DFT results

At the r2SCAN+U+rVV10 level, monoclinic VBr₃ (space group C2/c, monoclinic) shows a mean atomic volume of 28.3 Å^3/atom.

At the r2SCAN level, cubic ScZrCoRu (space group F-43m, cubic) shows a mean atoms-in-molecules (AIM) charge on Sc of 1.50 e, a mean atoms-in-molecules (AIM) charge on Zr of 1.42 e, a mean atoms-in-molecules (AIM) charge on Co of -1.02 e and a mean atoms-in-molecules (AIM) charge on Ru of -1.90 e.

At the r2SCAN level, MgInGaO4 (space group R3m) shows a slope of E_g versus pressure of 38.0 meV/GPa, a calculated band-gap deformation potential dE_g/d ln V of -6.41 eV, a calculated derivative of the smallest direct gap with respect to ln V of -6.64 eV and a bulk modulus B of 169 GPa.

At the r2SCAN level, orthorhombic La₂PuN₄ (space group Pbam, orthorhombic) shows a separation of the two highest valence bands in the VBM spin channel of 0.00 eV.

At the r2SCAN level, tetragonal La₄GaGe₂ (space group I-42d, tetragonal) shows a shortest La–Ge bond length of 3.09 Å and a shortest La–Ga bond length of 3.12 Å.

At the r2SCAN+rVV10 level, monoclinic RbAgNdCl₅ (space group C2/c, monoclinic) shows a hole effective mass at 2 degrees from the direction perpendicular to the bc plane of 3.1 m₀, an effective hole mass parallel to b of 3.7 m₀ and an effective mass of holes at 2° to the c-axis of 5.5 m₀.

According to r2SCAN+rVV10, monoclinic Tl₂SrNpBr₈ (space group P2/m, monoclinic) has an electron effective mass m* of 17.00 m₀.

At the r2SCAN level, tetragonal Sc₃ZnAl₂ (space group P4/mmm, tetragonal) shows a K_0 of 82 GPa.